DFT results

1. CuAl2-type Ta2Ni (space group I4/mcm), (101) surface, 7.5 Å film: PET-MAD-S 1.6 (machine-learned potential) surface energy per unit area 3.0 J/m²
2. tetragonal HfTaNbC3 (space group I4mm), (110) surface plane, 9.1 Å thin film: PW91 (remark: doubtful: it includes the strain energy of another functional's geometry) surface energy per unit area 1.4 J/m²
3. alumotantite (AlTaO4), (010) surface plane, 16.9 Å thin film: DFT (PBEsol) surface energy per unit area 1.4 J/m²
4. orthorhombic CaHfPt2 (space group Amm2), (010) surface plane, 10.1 Å thin film: DFT-LDA surface energy per unit area 1.5 J/m²
5. α-quartz GeO2 (space group P3_221), (0001) surface plane, 9.5 Å thin film: DFT (PBEsol) surface energy per unit area 0.7 J/m²
6. B2 MgY (space group Pm-3m), (110) surface plane, 10.8 Å thin film: DFT (PBEsol) (remark: doubtful: it includes the strain energy of another functional's geometry) surface energy per unit area 1.0 J/m²
7. α-quartz SiO2 (space group P3121), (0001) surface, 5.5 Å film: MACE-MPA-0 (machine-learned potential) surface energy per unit area 2.2 J/m²; vs experiment: SiO2 (quartz, P3121): mean surface energy 0.78 J/m² (powder)
8. hexagonal Sr2AgAuBi2 (space group P-6m2), (11-20) surface plane, 9.8 Å thin film: PBE+D4 (remark: doubtful: it includes the strain energy of another functional's geometry) surface energy per unit area 0.7 J/m²
9. rhombohedral Al2PAs (space group R3m), (11-20) surface plane, 7.9 Å thin film: DFT (r2SCAN) (remark: doubtful: it includes the strain energy of another functional's geometry) surface energy per unit area 0.9 J/m²
10. D022 NbAl3, (100) surface plane, 5.7 Å thin film: DFT (PBE) (remark: doubtful: it includes the strain energy of another functional's geometry) surface energy per unit area 2.1 J/m²
11. trigonal Co2Pd (space group P-3m1), (11-20) surface plane, 6.6 Å thin film: DFT (PBE) surface energy per unit area 1.8 J/m²
12. HfSiS (space group P4/nmm), (100) surface, 5.3 Å film: DFT (PBEsol) surface energy per unit area 2.0 J/m²
13. monoclinic NbW3Ti2C6 (space group C2/m), (010) surface plane, 13.8 Å thin film: DFT (PBEsol) surface energy per unit area 3.2 J/m²
14. rock-salt PbS (space group Fm-3m), (001) surface plane, 5.9 Å thin film: DFT (PBEsol) surface energy per unit area 0.2 J/m²
15. monoclinic Sc4GaN5 (space group C2/m), (110) surface plane, 8.9 Å thin film: DFT (PBE) (remark: doubtful: it includes the strain energy of another functional's geometry) surface energy per unit area 2.5 J/m²
16. B1 HfC, (001) surface plane, 16.1 Å thin film: PET-OMAD-S (machine-learned potential) surface energy per unit area 1.9 J/m²; vs experiment: HfC (phase not stated): mean surface energy 2.13 J/m² (1723 K, multiphase equilibrium)